First-principles data

- Ca2Zr3O8 in R-3m: HSE06 computed bandgap 5.35 eV
- ScW3N6 in P6_3/mcm, (0001) surface: r2SCAN surface energy per unit area 1.28 J/m^2
- CuAl3PN5 in C222_1: r2SCAN+rVV10 ρ_calc 4.08 g/cm³, formation energy with respect to competing phases 24 meV/atom, atomisation energy per atom 5.45 eV atom⁻¹
- Si37C35 in P3m1: r2SCAN volume 10.6 A^3/atom
- Ca6GeO8 in Fm-3m, (211) surface: r2SCAN surface energy per unit area 1.40 J/m^2
- AgVF6 in Ia-3: r2SCAN ρ_calc 4.36 g/cm³, formation energy with respect to competing phases -55 meV/atom, atomisation energy per atom 4.13 eV atom⁻¹
- potassium tetrabromogallate in R3c: HSE06 computed bandgap 4.91 eV
- TiPtSi in F-43m: HSE06 computed bandgap 1.68 eV
- ZrZnGa22As24 in Imm2, (100) surface: r2SCAN r2SCAN E_ads(H2, molecular) -0.36 eV
- TiSi2P2SeS in Pnma, (100) surface: r2SCAN surface energy per unit area 0.04 J/m^2
- TlLaTe2 in R-3m: HSE06 computed Eg^dir 2.19 eV, computed SOC-corrected band gap 1.24 eV
- La47MgNi15O in Cm: r2SCAN computed bandgap 0.00 eV
- Ba2Nb4O7 in I4/mmm: r2SCAN ΔHf -2.34 eV atom⁻¹
- ZnInAsSe in R3m: HSE06 computed bandgap 1.02 eV
- CaRh3Zn2 in P6/mmm, (21-32) surface: PBEsol vacuum work function 4.26 eV
- NbPS in Immm, (011) surface: r2SCAN (remark: on (011), next to Nb and S) r2SCAN H2(g) dissociative chemisorption barrier 0.62 eV, H2 dissociation TS energy (r2SCAN) 0.62 eV, H2 dissociated-state energy with the fragments next to each other (r2SCAN meta-GGA) 0.36 eV